alpha-Al₂O₃ (R-3c), Ga-Y pair (Ga_Al–Y_Al), charge 0, atom: Y with 6 O at 2.07 to 2.28 Å, part of the defect / r²SCAN ΔSCF (remark: such values missed their lab check, which had only other elements) / core-level Y 3d binding-energy shift (relative to Y on Al's site at charge 0) -0.01 eV / initial-state part of the Y 3d shift (relative to Y on Al's site at charge 0) -0.02 eV / final-state (screening) part of the Y 3d shift (relative to Y on Al's site at charge 0) 0.01 eV
cubic Y2O3 (Ia-3), Ge on Y's site next to N on O's site, charge -2, on the Y site with 6 O at 2.28 Å, atom: Y with 5 O at 2.18 to 2.38 Å and 1 N at 2.36 Å, 2.4 Å from the defect / HSE06 ΔSCF on r²SCAN geometries (remark: such values missed their lab check, which had only other elements) / core-level Y 3d binding-energy shift (relative to the same site in the perfect crystal) -0.96 eV / core-level Y 3d binding-energy shift (relative to the mean over Y's sites in the perfect crystal) -0.98 eV